Computed values

| formula | symmetry | case | method | remark | result |
|---|---|---|---|---|---|
| dehydrated amorphous SiO2 with strained, exposed Si sites and 1.4 free OH/nm² | - | C atom (in C2H6N; bonded to 3 H and N; one of 2 alike) of reacted ZrCp(NMe2)3 (split into C9H17N2Zr (on O) and C2H6N (on Si)), coverage 0.69 per nm² | r2SCAN on r2SCAN+rVV10 geometries | one small patch, and a learned potential made the glass; the surface is metastable, as it has a lower form; other products may be lower | Bader charge on C in the ground state 0.37 e; Bader charge on C in the core-hole state, including the charge of the hole -0.76 e; extra electrons in the adsorbate's Bader volumes with the core hole relative to the ground state (overestimate of charge transfer) 0.10; range (max − min) of C 1s shifts over like atoms in the initial-state approximation 0.22 eV |
| 1 ML H(fcc)/Ru(0001) | - | C atom (in C7H20NSi, which has no bond to the surface; bonded to 3 H and C; one of 2 alike) of reacted SiMe3(NEt2) (turned into C7H20NSi (with H from the slab, with no bond to the surface)), coverage 0.99 per nm² | r2SCAN on r2SCAN+rVV10 geometries | other products may be lower | Bader charge on C in the ground state 0.01 e; range (max − min) of C 1s shifts over like atoms in the initial-state approximation 0.30 eV |
| Mo(110) surface with a 1/2 ML (2×1) oxygen overlayer in threefold sites | - | C atom (in C6H8Ru; bonded to H, 2 C and Ru; one of 4 alike) of reacted (benzene)(1,3-cyclohexadiene)ruthenium (split into C6H8Ru (on Mo and O) and C6H6 (with no bond to the surface)), coverage 0.89 per nm² | r2SCAN on r2SCAN+rVV10 geometries | other products may be lower | Bader charge on C in the ground state -0.16 e; Bader charge on C in the core-hole state, including the charge of the hole -1.24 e; extra electrons in the adsorbate's Bader volumes with the core hole relative to the ground state (overestimate of charge transfer) 0.78; range (max − min) of C 1s shifts over like atoms in the initial-state approximation 0.26 eV |
| monoclinic HfO2(-111) hydroxylated to 2.3 bridged and 2.3 terminal OH groups/nm² | - | C atom (bonded to 3 H and O) of intact adsorbed SiMe3(OMe), coverage 0.76 per nm² | r2SCAN on r2SCAN+rVV10 geometries | at best metastable, as a reacted form is lower | Bader charge on C in the ground state 0.47 e; Bader charge on C in the core-hole state, including the charge of the hole -0.61 e; extra electrons in the adsorbate's Bader volumes with the core hole relative to the ground state (overestimate of charge transfer) 0.12 |
| bare α-Al2O3(0001) | - | C atom (bonded to 2 H, N and C; one of 4 alike) of intact adsorbed Zr(NEtMe)4, coverage 0.73 per nm² | r2SCAN on r2SCAN+rVV10 geometries | - | Bader charge on C in the ground state 0.37 e; Bader charge on C in the core-hole state, including the charge of the hole -0.75 e; extra electrons in the adsorbate's Bader volumes with the core hole relative to the ground state (overestimate of charge transfer) 0.12; range (max − min) of C 1s shifts over like atoms in the initial-state approximation 0.14 eV |
| uncovered (111) face of copper | - | C atom (bonded to 2 H, O and C; one of 2 alike) of intact adsorbed ethylene glycol, coverage 1.14 per nm² | r2SCAN on r2SCAN+rVV10 geometries | - | Bader charge on C in the ground state 0.53 e; Bader charge on C in the core-hole state, including the charge of the hole -0.56 e; extra electrons in the adsorbate's Bader volumes with the core hole relative to the ground state (overestimate of charge transfer) 0.37; range (max − min) of C 1s shifts over like atoms in the initial-state approximation 0.10 eV |
| Si(100)-(2×1) with every dimer capped by one OH and one H, the OH groups aligned on one side of the row | - | C atom (in a molecule with no bond to the surface; bonded to H and 2 O) of intact adsorbed HCOOH, coverage 0.85 per nm² | r2SCAN on r2SCAN+rVV10 geometries | at best metastable, as a reacted form is lower; less sure, as electrons probably drifted into a level that the hole pulls down; a charge-transfer final state, so the main line may lie higher | Bader charge on C in the core-hole state, including the charge of the hole 0.42 e; extra electrons in the adsorbate's Bader volumes with the core hole relative to the ground state (overestimate of charge transfer) 0.57 |
| bare β-Si3N4 (0001) surface | - | C atom (bonded to 3 H and C) of intact adsorbed EtSH, coverage 0.67 per nm² | r2SCAN on r2SCAN+rVV10 geometries | the surface is metastable, as it has a lower form; at best metastable, as a reacted form is lower | Bader charge on C in the ground state 0.01 e; Bader charge on C in the core-hole state, including the charge of the hole -1.11 e; extra electrons in the adsorbate's Bader volumes with the core hole relative to the ground state (overestimate of charge transfer) 0.14 |
| TiN | Fm-3m | C on N's site at the top of the slip by 1/2[1-10] on (110) | DFT-r2SCAN | - | Q_Bader(C), site nearest the fault plane -1.86 e; shortest interatomic distance from C at the site adjacent to the fault plane (closest site) 1.998 Å; net atomic charge of C from Bader analysis, far from the fault -1.98 e; C nearest-neighbour distance far from the fault plane 2.09 Å; relaxation volume far from the fault 1.2 Å3 |
| uncovered (110) face of tungsten | - | C atom (in C8H10O2Ru; bonded to 3 C and Ru; one of 2 alike) of reacted tricarbonyl(2,3-dimethylbutadiene)ruthenium (split into C8H10O2Ru (on W) and CO (on W)), coverage 0.88 per nm² | r2SCAN on r2SCAN+rVV10 geometries | other products may be lower; a charge-transfer final state, so the main line may lie higher | Bader charge on C in the core-hole state, including the charge of the hole -1.22 e; extra electrons in the adsorbate's Bader volumes with the core hole relative to the ground state (overestimate of charge transfer) 0.85 |